Simulation summary

Gd5Rh11 in F-43m / r²SCAN / ρ 11.30 g cm⁻³ / energy relative to the most stable decomposition products 7 meV atom⁻¹ / E_coh 5.68 eV per atom / density of states at the Fermi energy 0.52 per eV per atom
Na7O4H in Cmc21 / r2SCAN+rVV10 / ρ 2.36 g cm⁻³ / energy relative to the most stable decomposition products 22 meV atom⁻¹ / E_coh 3.19 eV per atom
h-RuZrP in P-62m / r²SCAN / ρ 8.12 g cm⁻³ / energy relative to the most stable decomposition products 17 meV atom⁻¹ / E_coh 6.33 eV per atom / density of states at the Fermi energy 0.76 per eV per atom
K6AgPt2HS4O12Cl4 in P1 / r²SCAN / ρ 3.55 g cm⁻³ / E_coh 3.97 eV per atom
ordered Hg0.2Zn0.8Te in I-4 / r²SCAN / ρ 6.13 g cm⁻³ / energy relative to the most stable decomposition products 4 meV atom⁻¹ / E_coh 2.26 eV per atom
Sr3As2O8 in R-3m / r²SCAN / ρ 4.96 g cm⁻³ / energy relative to the most stable decomposition products -162 meV atom⁻¹ / E_coh 5.12 eV per atom
SrLa2NiS2 in P-3m1 / r²SCAN / ρ 5.12 g cm⁻³ / E_coh 4.99 eV per atom / density of states at the Fermi energy 0.187 per eV per atom
LaBaHOF2 in P4/nmm / r2SCAN+rVV10 / ρ 5.20 g cm⁻³ / E_coh 5.52 eV per atom
Hf4Bi4BaRb6O18 in P2/m / GGA-PBEsol / ρ 6.83 g cm⁻³ / energy relative to the most stable decomposition products 53 meV atom⁻¹
Pd2Zr3NaN in Fd-3m / GGA-PBEsol / ρ 7.60 g cm⁻³ / energy relative to the most stable decomposition products 235 meV atom⁻¹ / density of states at the Fermi energy 0.63 per eV per atom
Ta4CN3 in Fmm2 / r²SCAN / ρ 14.78 g cm⁻³ / energy relative to the most stable decomposition products 100 meV atom⁻¹ / E_coh 7.82 eV per atom / density of states at the Fermi energy 0.44 per eV per atom
BeSiO3 in Ibam / r²SCAN / ρ 2.69 g cm⁻³ / energy relative to the most stable decomposition products 28 meV atom⁻¹ / E_coh 6.38 eV per atom
KNiIO6 in P312 / r2SCAN+U / ρ 4.13 g cm⁻³ / energy relative to the most stable decomposition products 13 meV atom⁻¹
Ac4TeSeS4 in P2/m / r2SCAN+rVV10 / ρ 6.47 g cm⁻³ / energy relative to the most stable decomposition products 20 meV atom⁻¹ / E_coh 5.71 eV per atom
Co2UAsN in Cmcm / r²SCAN / ρ 11.09 g cm⁻³ / energy relative to the most stable decomposition products 168 meV atom⁻¹ / E_coh 5.20 eV per atom / density of states at the Fermi energy 0.57 per eV per atom
Hf3C2Sb2 in R-3m / r²SCAN / ρ 10.00 g cm⁻³ / energy relative to the most stable decomposition products 0 meV atom⁻¹ / E_coh 6.45 eV per atom / density of states at the Fermi energy 0.17 per eV per atom
Pb5Zr12C8 in P63/mmc / GGA-PBEsol / ρ 8.80 g cm⁻³ / energy relative to the most stable decomposition products 20 meV atom⁻¹ / density of states at the Fermi energy 0.29 per eV per atom
Cr15KS24 in P2/m / r²SCAN / ρ 3.22 g cm⁻³ / energy relative to the most stable decomposition products 43 meV atom⁻¹ / E_coh 4.11 eV per atom / density of states at the Fermi energy 0.29 per eV per atom
Ta3Pt3WSe6S8 in P-3 / r²SCAN / ρ 7.54 g cm⁻³ / energy relative to the most stable decomposition products 12 meV atom⁻¹ / E_coh 4.98 eV per atom / density of states at the Fermi energy 0.39 per eV per atom
PdCo2Te6 in P-31m / r2SCAN+rVV10 / ρ 7.91 g cm⁻³ / energy relative to the most stable decomposition products 7 meV atom⁻¹ / E_coh 3.51 eV per atom / density of states at the Fermi energy 0.45 per eV per atom
VAg2CsSeS3 in Pna21 / r2SCAN+rVV10 / ρ 4.46 g cm⁻³ / energy relative to the most stable decomposition products 25 meV atom⁻¹ / E_coh 3.79 eV per atom
Cu2Ni3Sc in P63mc / r²SCAN / ρ 7.73 g cm⁻³ / energy relative to the most stable decomposition products 33 meV atom⁻¹ / E_coh 4.53 eV per atom / density of states at the Fermi energy 0.81 per eV per atom
Pt3ZnO6 in Cmmm / r²SCAN / ρ 11.06 g cm⁻³ / energy relative to the most stable decomposition products -33 meV atom⁻¹ / E_coh 4.41 eV per atom
Cs3Y2I9 in C2/c / r²SCAN / ρ 4.21 g cm⁻³ / energy relative to the most stable decomposition products -2 meV atom⁻¹ / E_coh 3.28 eV per atom
HfZr3O8 in I-42m / r²SCAN / ρ 7.14 g cm⁻³ / energy relative to the most stable decomposition products 32 meV atom⁻¹ / E_coh 7.57 eV per atom
ZnNa2GeO4 in I-4 / r²SCAN / ρ 3.96 g cm⁻³ / energy relative to the most stable decomposition products 8 meV atom⁻¹ / E_coh 4.24 eV per atom
Zr2HfO6 in Pca21 / r²SCAN / ρ 7.46 g cm⁻³ / energy relative to the most stable decomposition products 18 meV atom⁻¹ / E_coh 7.61 eV per atom
GaGd3O in Pm-3m / r²SCAN / ρ 8.61 g cm⁻³ / energy relative to the most stable decomposition products 55 meV atom⁻¹ / E_coh 5.03 eV per atom / density of states at the Fermi energy 0.41 per eV per atom
Ca3As2 in Fddd, no spin / r²SCAN / ρ 2.60 g cm⁻³ / E_coh 3.63 eV per atom [expt.: Ca3As2 (phase not stated): density 3.031 g/cm³ (298 K)]
Ru3Pb3O10 in Imm2 / r²SCAN / ρ 8.75 g cm⁻³ / energy relative to the most stable decomposition products -4 meV atom⁻¹ / E_coh 4.73 eV per atom / density of states at the Fermi energy 0.26 per eV per atom
ordered Sr0.5Ca0.5Ir2 in P-3m1 / r²SCAN / ρ 13.54 g cm⁻³ / energy relative to the most stable decomposition products 33 meV atom⁻¹ / E_coh 5.82 eV per atom / density of states at the Fermi energy 0.73 per eV per atom
Be4Pd5P in P4/mmm / GGA-PBEsol / ρ 7.98 g cm⁻³ / density of states at the Fermi energy 0.34 per eV per atom